Q: What does PET-OMat-S (machine-learned potential) give for La2RuPtSi6 [Amm2]?
A: The transverse sound velocity vt of the polycrystalline aggregate is 2.920 km s⁻¹ and the Debye temperature from elastic wave velocities is 367.2 K.

Q: What does revTPSS give for ScAg2Ga2 [I4/mmm]?
A: The E_f is -0.26 eV atom⁻¹.

Q: What does HSE06+D3(BJ) give for Lu3ScC2Cl4 [Pm]?
A: The mh* (harmonic average over directions) is 0.894 mₑ, the Voigt–Reuss–Hill shear modulus is 32.78 GPa, the modulus of elasticity (Hill average) is 81.18 GPa, the ω_max(Γ) of the simulation cell is 595.7 cm-1, the energy relative to the composition-weighted average of Lu2CCl2 and Sc2CCl2 in their R-3m forms is 8.085 meV per atom and the νH is 0.238.

Q: What does HSEsol give for TbGeBi [Cmcm]?
A: The mean atomic volume is 24.7 Å^3/atom.

Q: What does DFT (LDA) give for SnSi9 [I-4] (on the lattice of GeSi9)?
A: The calculated bandgap energy is 0.44 eV.

Q: What does DFT (r2SCAN) give for Y2PtAg [Fm-3m]?
A: The E_f is -0.84 eV atom⁻¹.

Q: What does PET-MAD-S 1.6 (machine-learned potential) give for zinc titanium nitride [I-42d]?
A: The bulk modulus K is 166 GPa.

Q: What does PET-MAD-S 1.6 (machine-learned potential) give for TiIn3 [I4/mmm]?
A: The Voigt–Reuss–Hill shear modulus is 40.30 GPa, the modulus of elasticity (Hill average) is 101.7 GPa, the elastic modulus C11 is 121.6 GPa, the elastic modulus C12 is 61.64 GPa, the elastic modulus C13 is 37.31 GPa and the elastic modulus C33 is 124.6 GPa.